Simulation summary

| Formula | System | Method | Remark | Result |
|---|---|---|---|---|
| methylated amorphous SiO2 (a model of SiOCH), with 2.8 Si-CH3 and 1.4 OH per nm², carrying the product of O-H* + MoCl5 → O-MoCl4* + HCl | reaction MoCl4* + H2 → MoHCl3* + HCl, 1.45 nm² cell, gas at 10 Pa | transition-state theory on HSE06-D3(BJ)//r2SCAN+rVV10 | not checked against measurements; from a constrained structure, not a true saddle; one patch of a glass that a learned potential made; the reference surface relaxed to a lower form; the slab may have a lower form; with estimated vibrations | log10 of the net rate per site in s⁻¹, ignoring competing reactions (150 °C) -3.3; log10 of the net rate per site in s⁻¹, ignoring competing reactions (250 °C) -1.9; log10 of the net rate per site in s⁻¹, ignoring competing reactions (350 °C) -1.0; log10 of the net rate per site in s⁻¹, ignoring competing reactions (450 °C) -0.3 |
| amorphous Si₃N₄ with surface densities of 4.3 NH₂ and 4.3 NH per nm² | reaction Mo(CO)6 → Mo(CO)5* + CO at a full inhibitor layer of HCOOH (bound by HCOOH + NH2* → CHO2* + NH3; 4.3 per nm²), less one molecule per cell,, 1.16 nm² supercell, gas pressure 10 Pa | transition-state theory on r2SCAN+rVV10 | not checked against measurements; its edge-sharing tetrahedra may be unusually reactive; one patch of a glass that a learned potential made; the slab has a lower form; with estimated vibrations | log10 of the net rate per site in s⁻¹, ignoring competing reactions (150 °C) -9.1; log10 of the net rate per site in s⁻¹, ignoring competing reactions (250 °C) -7.4; log10 of the net rate per site in s⁻¹, ignoring competing reactions (350 °C) -6.1 |